DFT results

rutile germanium oxide, V_O, charge state 0 by r2SCAN (remark: such values missed their lab check) → initial-state O 1s core-level shift (CLS) in binding energy vs. pristine bulk, mean over 2 atoms 3.2 Å from the defect centre 0.00 eV, O 1s binding energy shift relative to defect-free bulk in the initial-state approximation (single atom 3.9 Å from the defect centre) 0.32 eV
Ru(CH2CHCHCH2)(PhEt) adsorbed on Ru(0001) precovered with 7.5 H per nm², 1.59 nm² cell, PhEt: ethylbenzene by RPBE//rev-vdW-DF2 (remark: the same calculation in rev-vdW-DF2 missed its lab check on clean surfaces) → Ead (negative = bound) -0.24 eV, change in adsorption energy relative to the clean surface (positive = weaker binding) 0.16 eV
silylating agent trimethylchlorosilane adsorbed on unpassivated rhodium (111), molecular adsorption, coverage 1.01 nm⁻² by vdW-DF2 (remark: the same calculation in r2SCAN+rVV10 missed its lab check; at best metastable, as a reacted form is lower in r2SCAN+rVV10) → energy of adsorption, negative when adsorption is favorable -0.51 eV
H_i defect in amorphous In-Ga-Zn oxide, cation ratio In:Ga:Zn = 5:1:6, model 6 (162 atoms/cell) by HSE06 + transition-state theory with r²SCAN prefactors (remark: a learned potential made the glass; the activation energy is too high, to judge by measurements) → log₁₀ Dq (cm² s⁻¹), q = +1, at 100 °C -15.7, log₁₀ Dq (cm² s⁻¹), q = +1, at 200 °C -12.6, log₁₀ Dq (cm² s⁻¹), q = +1, at 300 °C -10.6, log₁₀ Dq (cm² s⁻¹), q = +1, at 400 °C -9.2
gaseous hexafluoroacetylacetone (enol) (Hhfac), O atom (bonded to H and C; donating an H bond to O), free gas-phase molecule by r²SCAN ΔSCF on r²SCAN+rVV10 geometries → EB(O 1s) (E_vac = 0, calibrated to one experimental line) 540.43 eV, O 1s BE shift from O with 2 bonded H neighbors in H2O vapor 0.53 eV, O 1s initial-state shift vs. O bound to 2 H in H2O(g) 2.29 eV, O 1s BE shift due to final-state effects, referenced to O with 2 bonded H neighbors in H2O vapor -1.76 eV
amorphous Al2O3 with 7.2 OH per nm², reaction Mo(CO)6 → Mo(CO)5* + CO at a full inhibitor layer of ethanethiol (bound by EtSH + OH* → C2H5S* + H2O; 4.5 per nm²), 1.11 nm² cell by ωB97M-V//r²SCAN+rVV10 (remark: not checked against measurements; one patch of a glass that a learned potential made; the slab has a lower form) → ΔE, separated reactants → adsorbed products 1.85 eV, overall reaction energy, separated reactants to separated products 1.89 eV
NH3/Mo(111) adsorption system by r²SCAN+rVV10//rev-vdW-DF2 (remark: the same calculation in rev-vdW-DF2 missed its lab check on binding energies) → adsorption Gibbs free energy ΔG_ads(T, p) at T = 200 °C and p = 10 Pa, harmonic approximation -0.11 eV, adsorption Gibbs free energy ΔG_ads(T, p) at T = 300 °C and p = 10 Pa, harmonic approximation 0.10 eV, adsorption Gibbs free energy ΔG_ads(T, p) at T = 400 °C and p = 10 Pa, harmonic approximation 0.31 eV
coincidence interface of Cu(111) with Ta-terminated trigonal Ta2N(0001), near-coincidence 13:9 cell, rotated through 13.9°, Ta2N layer under -1.2% and -1.2% in-plane strain by RPBE (remark: not checked against measurements; an idealized interface) → work of separation on the Cu side of the interface, with the Cu interfacial layer left behind 2.00 J m⁻²
bare (010) surface of NiSi (space group Pnma, b < a and b < c), Br atom (bonded to Si; one of 3 alike) of intact adsorbed SiBr4, 0.89 nm⁻² coverage by r²SCAN ΔSCF on r²SCAN+rVV10 geometries (remark: its lab check passed, but had no case like this; the thin slab distorts; the surface is metastable, as it has a lower form; at best metastable, as a reacted form is lower; a charge-transfer final state, so the main line may lie higher) → Br 3d5/2 core-level binding energy relative to EF (calibrated against one experimental peak) 70.63 eV
vacuum-separated ZrO2 (110) slab containing 8 cation layers and constructed from the monoclinic structure (space group P21/c), H2O adsorbed on both faces, 4 per 39 Å² on each by r²SCAN+rVV10 (remark: not checked against measurements) → percent change in the distance between cation planes 1 and 2 with respect to the bulk (counting inward from each surface and averaging the two) 2.5 %, percent change in the distance between cation planes 2 and 3 with respect to the bulk (counting inward from each surface and averaging the two) -1.5 %, percent change in the distance between cation planes 3 and 4 with respect to the bulk (counting inward from each surface and averaging the two) 1.7 %, percent change in the distance between cation planes 4 and 5 with respect to the bulk (counting inward from each surface and averaging the two) -0.8 %
reactant complex in the gas-phase reaction of CH3CH2OH with Si(O)(OSiH3)2 to give Si(OH)(OSiH3)2(OCH2CH3), singlet; second reactant: a molecular model of a silanone, which is an Si=O; surface modeled: silica by r²SCAN-D4//ωB97X-D3(BJ) (remark: not checked against measurements) → enthalpy at 298 K with respect to the infinitely separated reactants -116.0 kJ mol⁻¹
amorphous HfO2 between TiN(001) electrodes with 5.2 more O per nm², Hf atom (bonded to 6 O at 1.96 to 2.20 Å and 1 N at 2.57 Å; 2.1 Å from the defect's centre; 2.5 Å into the amorphous HfO2 from the electrode's outer plane) at an O vacancy (2.1 Å into the amorphous HfO2 from the electrode's outer plane) in a stack by LAK ΔSCF on r²SCAN geometries (remark: atoms' shifts narrowly missed their lab check; one small model of the interface; the stack has a lower, rebuilt form; includes a wider rearrangement of the stack; atoms move off their sites; the frozen core made Hf's shifts 21% too large in test molecules) → XPS binding-energy shift of Hf 4f from the same atom's defect-free value -0.24 eV
hydrogen-passivated Si0.5Ge0.5(100)-(2×1) surface with a single H on every dimer atom, reaction Ge-H* + BCl3 → Ge-Cl* + BHCl2, 10 Pa gas pressure, 1.22 nm² cell by transition-state theory on rev-vdW-DF2//r²SCAN+rVV10 (remark: this method missed its lab check on sticking probabilities; one random arrangement of the alloy) → log10 of the net turnover frequency in s⁻¹ at 150 °C, neglecting competing reactions -2.1, log10 of the net turnover frequency in s⁻¹ at 250 °C, neglecting competing reactions -1.6, log10 of the net turnover frequency in s⁻¹ at 350 °C, neglecting competing reactions -1.3, log10 of the net turnover frequency in s⁻¹ at 450 °C, neglecting competing reactions -1.0
OH adsorbed on hydroxylated wurtzite ZnO(0001), with 5.6 bridging OH per nm², molecular adsorption, coverage 0.92 nm⁻² by r²SCAN+rVV10 (remark: the program warned about an electronic state; a self-trapped state could be lower; the gap nearly closes, so it's sensitive to the cell and method; the slab has an unscreened polarization field; a bond of the surface opens) → q_ads (Bader, net) -0.70 e, adsorbate-induced shift of the vacuum level 0.12 eV, adsorbate magnetic moment, Hirshfeld spin analysis, magnitude 0.00 μB
the gas-phase reaction AlH3(OMe2) → AlH3 + Me2O by ωB97M-V//PBE0-D3(BJ) (remark: this method missed its lab check) → reaction enthalpy for bond cleavage at 298 K 97.5 kJ mol⁻¹, ΔG_rxn at 298 K and 1 bar 58 kJ mol⁻¹, ΔG_rxn at 500 K and 1 bar 31 kJ mol⁻¹, ΔG_rxn at 700 K and 1 bar 5 kJ mol⁻¹
IrAl [Pm-3m], randomly distributed Al vacancies, concentration 12% on the aluminum sublattice, 6.1 per 100 sites overall by PBEsol → typical nearest-neighbour Al–Al separation 2.92 Å, typical dNN(Al→Ir) 2.53 Å, typical nearest-neighbour Ir–Ir separation 2.92 Å